First-principles data

SnIrLa₂ (P2₁/m, no. 11) was studied in r2SCAN, where its La 5d orbital occupancy per atom equals 2.1, its centroid of the occupied La 5d PDOS (EF = 0) equals -2.09 eV, its La 4f orbital occupancy per atom equals 0.2, its centroid of the occupied La 4f PDOS (EF = 0) equals -1.67 eV, its Ir 5d orbital occupancy per atom equals 8.0 and its centroid of the occupied Ir 5d PDOS (EF = 0) equals -2.47 eV. La2MnCuAs2O2 (P-4m2) was studied in r2SCAN, where its La 5d orbital occupancy per atom equals 1.4, its centroid of the occupied La 5d PDOS (EF = 0) equals -4.06 eV, its La 4f orbital occupancy per atom equals 0.2, its centroid of the occupied La 4f PDOS (EF = 0) equals -3.13 eV, its Mn 3d orbital occupancy per atom equals 5.5 and its centroid of the occupied Mn 3d PDOS (EF = 0) equals -3.25 eV. Within r2SCAN, SnCaLiN (I4mm, no. 107) is found to have a Sn 5s orbital occupancy per atom of 1.5, a centroid of the occupied Sn 5s PDOS (EF = 0) of -7.24 eV, a Sn 5p orbital occupancy per atom of 2.7, a centroid of the occupied Sn 5p PDOS (EF = 0) of -2.77 eV, a N 2p orbital occupancy per atom of 4.6 and a centroid of the occupied N 2p PDOS (EF = 0) of -2.72 eV. CrZrAs (P6̄2m, no. 189) was studied in r2SCAN, where its As 4p orbital occupancy per atom equals 3.8 and its centroid of the occupied As 4p PDOS (EF = 0) equals -4.52 eV.